We ran PBE on orthorhombic TaLaO4(010) (15.0 Å film) and found that its valence band maximum below the vacuum level is 6.12 eV.
We ran HSE06 on AlBN2(11-20) (P3m1) (5.7 Å film) and found that its valence band maximum below the vacuum level is 5.84 eV.
When a two-dimensional (2D) nanosheet of As (under +2% of biaxial strain in its plane) is calculated with PBEsol, the valence band maximum below the vacuum level is 4.13 eV.
We ran PBEsol on Al4AsSb3(11-20) (R3m) (8.5 Å film) and found that its valence band maximum below the vacuum level is 4.99 eV.
When the (110) surface of chalcopyrite AgInS2 (I-42d) (8.2 Å film) is calculated with revTPSS, the valence band maximum below the vacuum level is 5.82 eV.
When cubic AlN(110) (F-43m) (12.4 Å film) is calculated with LDA, the valence band maximum below the vacuum level is 5.95 eV. In experiments on AlN (P63mc), the ionisation energy is 9.5 eV (air-exposed epitaxial film, unchanged after sputter and anneal, synchrotron ARUPS).
We ran PBE on rock-salt CsCl(001) (Fm-3m) (14.2 Å film) and found that its valence band maximum below the vacuum level is 5.77 eV. In the lab, CsCl (Pm-3m) shows an ionisation energy of 7.71 eV (photoelectric threshold).
When Te5Se(100) (C2) (5.9 Å film) is calculated with LDA, the valence band maximum below the vacuum level is 5.45 eV.
We ran HSE06 on a two-dimensional (2D) nanosheet of GaIn3Se4 (Pm) (1 layer) (remark: doubtful) and found that its valence band maximum below the vacuum level is 6.42 eV.
We ran r2SCAN+D3(BJ) on a two-dimensional (2D) nanosheet of CdCl2 (P-4m2) (1 layer) and found that its valence band maximum below the vacuum level is 8.33 eV.
We ran PBE on a two-dimensional (2D) nanosheet of Pb4SeS3 (remark: doubtful) and found that its valence band maximum below the vacuum level is 6.71 eV.
We ran PBE on wurtzite CdTe(10-10) (P63mc) (16.2 Å film) and found that its valence band maximum below the vacuum level is 5.29 eV. Experiment gives CdTe (F-43m) an ionisation energy of 5.7 eV.